First-principles data

According to PET-MAD-S 1.6 (machine-learned potential), Na5AgF6 (space group P2/m, #10) (+0.8% uniaxial strain along [100]) has a volume of 12.7 Å³ per atom.